Mg4Au2Ag3 in P-3m1, neutral V(Ag) defect (14-fold site), 36-atom supercell by DFT-r2SCAN (remark: doubtful: the result may have an error that comes from the set-up or the analysis) => average outward displacement of the defect's nearest neighbors -0.073 Å
FeCo4Al5 in P4/mmm, neutral Fe vacancy, 40-atom cell by DFT-PBEsol => average outward displacement of the defect's nearest neighbors -0.020 Å, maximum displacement of a host atom from its unrelaxed position 0.034 Å
Mg2Ga3AlO8 in C2/m, neutral V(Mg) defect, 28-atom supercell by DFT-r2SCAN => average outward displacement of the defect's nearest neighbors 0.107 Å, maximum displacement of a host atom from its unrelaxed position 0.167 Å
quadruple perovskite BiMn7O12 in Cm, neutral V(Mn) defect (site 3 of 5), 40-atom supercell by DFT-r2SCAN => average outward displacement of the defect's nearest neighbors 0.204 Å, maximum displacement of a host atom from its unrelaxed position 0.225 Å
In4GaP2Sb3 in P1, neutral V(In) defect (site 2 of 4), 30-atom supercell by DFT-r2SCAN => average outward displacement of the defect's nearest neighbors -0.216 Å, maximum displacement of a host atom from its unrelaxed position 0.497 Å
MgCoF5 in C2/c, neutral V(Mg) defect, 28-atom supercell by DFT-r2SCAN (remark: not the ground state) => average outward displacement of the defect's nearest neighbors 0.170 Å, maximum displacement of a host atom from its unrelaxed position 0.392 Å
Pd12Ag3Ge in P4/mmm, neutral Ge(Pd) defect (site 1 of 5), 32-atom supercell by DFT-r2SCAN => average outward displacement of the defect's nearest neighbors -0.041 Å, maximum displacement of a host atom from its unrelaxed position 0.063 Å
SnGe4Se3Te2 in Cm, neutral Se vacancy (site 1 of 3), 30-atom cell by DFT-PBEsol => average outward displacement of the defect's nearest neighbors -0.137 Å, maximum displacement of a host atom from its unrelaxed position 0.295 Å
SrNiTeO6 in P312, neutral V(O) defect, 27-atom supercell by DFT-HSE06 => average outward displacement of the defect's nearest neighbors 0.208 Å, maximum displacement of a host atom from its unrelaxed position 0.319 Å
WMoSSe3 in P21/m, neutral V(W) defect, 24-atom supercell by r2SCAN+D3(BJ) => average outward displacement of the defect's nearest neighbors 0.027 Å, maximum displacement of a host atom from its unrelaxed position 0.525 Å
MgMoPd6 in P4/mmm, neutral Pd vacancy (next to 2 Mg, 2 Mo and 8 Pd), 32-atom cell by DFT-r2SCAN => average outward displacement of the defect's nearest neighbors -0.045 Å, maximum displacement of a host atom from its unrelaxed position 0.122 Å
Ta4Co5Sb5 in I-4, neutral V(Ta) defect, 28-atom supercell by DFT-r2SCAN (remark: doubtful) => average outward displacement of the defect's nearest neighbors 0.044 Å, maximum displacement of a host atom from its unrelaxed position 0.158 Å
In2Al5P2As5 in Cm, neutral V(As) defect (site 4 of 5), 42-atom supercell by DFT-r2SCAN => average outward displacement of the defect's nearest neighbors -0.196 Å, maximum displacement of a host atom from its unrelaxed position 0.422 Å
Cr3GaC in Cmcm, neutral Ga vacancy, 30-atom cell by DFT-PBEsol (remark: doubtful) => average outward displacement of the defect's nearest neighbors -0.070 Å, maximum displacement of a host atom from its unrelaxed position 0.204 Å
CeMnSi in P4/nmm, neutral V(Mn) defect, 24-atom supercell by DFT-PBEsol => average outward displacement of the defect's nearest neighbors -0.049 Å, maximum displacement of a host atom from its unrelaxed position 0.064 Å
MoVTe4 in P-3m1, neutral Mo(Te) defect (site 3 of 4), 36-atom supercell by r2SCAN+rVV10 (remark: doubtful) => average outward displacement of the defect's nearest neighbors 0.216 Å, maximum displacement of a host atom from its unrelaxed position 0.271 Å
Ba2CuGa3Al4 in P-4m2, neutral V(Ga) defect (5-fold site), 30-atom supercell by DFT-r2SCAN => average outward displacement of the defect's nearest neighbors 0.120 Å, maximum displacement of a host atom from its unrelaxed position 0.561 Å
La2Ni2Sn in P4/mbm, neutral V(La) defect, 30-atom supercell by DFT-r2SCAN => average outward displacement of the defect's nearest neighbors -0.133 Å, maximum displacement of a host atom from its unrelaxed position 0.297 Å
MgAl2Se4 in P-42m, neutral V(Mg) defect, 28-atom supercell by DFT-r2SCAN => average outward displacement of the defect's nearest neighbors -0.338 Å, maximum displacement of a host atom from its unrelaxed position 0.500 Å
Y2Ir3Ga in R-3m, neutral V(Ga) defect, 24-atom supercell by DFT-r2SCAN => average outward displacement of the defect's nearest neighbors -0.012 Å, maximum displacement of a host atom from its unrelaxed position 0.081 Å
ytterbium rhodium silicide in I4/mmm, neutral Si(Rh) defect, 25-atom supercell by DFT-r2SCAN => average outward displacement of the defect's nearest neighbors 0.068 Å, maximum displacement of a host atom from its unrelaxed position 0.071 Å
Zr5N5O2 in C2/m, neutral Zr vacancy (next to 5 N and 2 O), 36-atom cell by DFT-r2SCAN => average outward displacement of the defect's nearest neighbors 0.189 Å, maximum displacement of a host atom from its unrelaxed position 0.329 Å
CdAl2SnO6 in R3, neutral Cd-on-Al antisite (site 1 of 2), 40-atom cell by DFT-r2SCAN => average outward displacement of the defect's nearest neighbors 0.215 Å, maximum displacement of a host atom from its unrelaxed position 0.259 Å
SnGe3SeTe3 in Cm, neutral V(Te) defect (next to 4 Ge and 2 Sn), 48-atom supercell by DFT-HSE06 => average outward displacement of the defect's nearest neighbors -0.041 Å, maximum displacement of a host atom from its unrelaxed position 0.457 Å
strontium hafnate in R-3c, neutral Sr(Hf) defect, 40-atom supercell by DFT-r2SCAN => average outward displacement of the defect's nearest neighbors 0.204 Å, maximum displacement of a host atom from its unrelaxed position 0.341 Å
In2Ga6P7As in Cm, neutral V(P) defect (site 5 of 5), 32-atom supercell by DFT-r2SCAN => average outward displacement of the defect's nearest neighbors -0.095 Å, maximum displacement of a host atom from its unrelaxed position 0.759 Å
Sc2In3Ga3N8 in Cm, neutral N vacancy (site 8 of 8), 32-atom cell by DFT-r2SCAN => average outward displacement of the defect's nearest neighbors -0.056 Å, maximum displacement of a host atom from its unrelaxed position 0.232 Å
In4P2AsSb in P3m1, neutral V(In) defect (next to 3 P and 1 Sb), 32-atom supercell by DFT-r2SCAN => average outward displacement of the defect's nearest neighbors -0.152 Å, maximum displacement of a host atom from its unrelaxed position 0.444 Å
HfTiWGe6 in P2, neutral Ti(W) defect, 36-atom supercell by DFT-r2SCAN => average outward displacement of the defect's nearest neighbors 0.000 Å, maximum displacement of a host atom from its unrelaxed position 0.028 Å
Ga6N3P2As in Pm, neutral N vacancy (site 1 of 3), 24-atom cell by DFT-r2SCAN => average outward displacement of the defect's nearest neighbors 0.001 Å, maximum displacement of a host atom from its unrelaxed position 0.199 Å
ScRuGa in P-62m, neutral Ga vacancy (next to 3 Ru and 6 Sc), 27-atom cell by DFT-r2SCAN => average outward displacement of the defect's nearest neighbors -0.077 Å, maximum displacement of a host atom from its unrelaxed position 0.184 Å
MgHfPtPd in F-43m, neutral Pt(Hf) defect, 32-atom supercell by DFT-r2SCAN => average outward displacement of the defect's nearest neighbors 0.052 Å, maximum displacement of a host atom from its unrelaxed position 0.119 Å